Formula & System & Method & Remark & Energy of reaction with all species adsorbed separately [eV] \\
\hline
bond scission of adsorbed CH2NH that gives CHNH* and H* on tungsten (110) & - & RPBE//rev-vdW-DF2 & not checked against measurements & -0.65 \\
the reaction H2* → 2 H* on Si-terminated CoSi2(111) precovered with 2.0 Co(Cp) per nm² & 1.49 nm² cell & rev-vdW-DF2 & not checked against measurements & -0.36 \\
cleavage of CHCHCHCC* into CHCHCH* and C2* on δ-Ni2Si(100) terminated by Ni (axis convention b < a < c) & - & r²SCAN+rVV10//rev-vdW-DF2 & not checked against measurements & 0.33 \\
the reaction Al(iPr-amd)(C2H5)* → Al(C2H5)* + iPr-amd* on Al/Ni-terminated NiAl(110) & iPr-amd: N,N'-diisopropylacetamidinate & rev-vdW-DF2 & this method puts whole depositions too far uphill & 0.43 \\